Simulation summary

compound & symmetry & case & functional & remark & surface energy γ [J/m²] \\
\hline
rhombohedral Sc₄Au₂CuGa intermetallic & #166 & (112̄0) surface plane, 7.0 Å film & HSE06 & doubtful: it includes the strain energy of another functional's geometry & 1.26 \\
ScHfNi & Pnma & (001) surface, 7.6 Å film & HSE06 & doubtful: it includes the strain energy of another functional's geometry & 1.86 \\
monoclinic Hf₂Se₃ (hafnium selenide) & #15 & (010) surface plane, 11.1 Å film & PET-OMat-S (machine-learned potential) & - & 0.51 \\
rhombohedral MgVN₂ (magnesium vanadium nitride) & #166 & (101̄0) surface plane, 5.0 Å film & r²SCAN+D3(BJ)-ATM & doubtful: it includes the strain energy of another functional's geometry & 2.51 \\
monoclinic Ir₃Se₂Te₄ & #12 & (110) surface plane, 7.7 Å film & PET-OMat-S (machine-learned potential) & - & 0.95 \\
orthorhombic NiSbAs & #31 & (110) surface plane, 8.9 Å film & PBEsol & - & 0.71 \\
trigonal Cd₅ZnS₂Se₄ & #157 & (101̄0) surface plane, 18.9 Å film & Stillinger-Weber (force field) & - & 0.85 \\
BaSnNb2O8 & C2/m & (100) surface, 9.0 Å film & r²SCAN & - & 1.66 \\
rhombohedral Y₄Ag₂InGa intermetallic & #166 & (112̄0) surface plane, 5.1 Å film & r²SCAN & - & 1.10 \\
rhombohedral TaCo₂Ni intermetallic & #166 & (0001) surface plane, 6.2 Å film & LDA+SOC & doubtful: it includes the strain energy of another functional's geometry & 3.36 \\
Ca3Pd2Au & Cmmm & (010) surface, 7.4 Å film & MS-B86bl & doubtful: it includes the strain energy of another functional's geometry & 0.72 \\
Ag3Te & Pm-3m & (111) surface, 9.8 Å film & HSE06 & doubtful: it includes the strain energy of another functional's geometry & 0.38 \\
orthorhombic CaGa₂Sn intermetallic & #62 & (001) surface plane, 11.3 Å film & HSE06 & doubtful: it includes the strain energy of another functional's geometry & 0.53 \\
orthorhombic CaAuAl₂ intermetallic & #63 & (001) surface plane, 7.0 Å film & HSEsol & doubtful: it includes the strain energy of another functional's geometry & 1.43 \\
hexagonal Y₃Ir₂NiAl₃ intermetallic & #189 & (101̄0) surface plane, 6.0 Å film & MACE-MPA-0 (machine-learned potential) & - & 1.38 \\
tetragonal Co₂PtNi intermetallic & #139 & (100) surface plane, 3.6 Å film & r²SCAN+rVV10 & doubtful: it includes the strain energy of another functional's geometry & 2.58 \\
orthorhombic MnCr₂TeO₈ & #65 & (100) surface plane, 9.5 Å film & MS0 & not the ground state; doubtful: it includes the strain energy of another functional's geometry & 1.04 \\
orthorhombic FrHPo & #38 & (010) surface plane, 6.2 Å film & r²SCAN & - & 0.14 \\
Ta2NbMo5 & I4/mmm & (100) surface, 11.2 Å film & PBEsol & - & 3.03 \\
Zr2Co3Si4 & Cmce & (110) surface, 7.2 Å film & r²SCAN+rVV10 & doubtful: it includes the strain energy of another functional's geometry & 2.59 \\
tetragonal Nb₂Rh₂InSb (niobium rhodium indium antimonide) & #122 & (110) surface plane, 6.5 Å film & HSE06 & doubtful: it includes the strain energy of another functional's geometry & 2.10 \\
tetragonal AuCu₃Al₂ intermetallic & #141 & (001) surface plane, 23.0 Å film & BEEF-vdW & doubtful: it includes the strain energy of another functional's geometry & 1.58 \\
monoclinic RhPtPd₄ intermetallic & #12 & (001) surface plane, 4.2 Å film & HSE12 & doubtful: it includes the strain energy of another functional's geometry & 1.55 \\
monoclinic MgPb₃S₃Se & #8 & (010) surface plane, 6.1 Å film & r²SCAN & - & 0.56 \\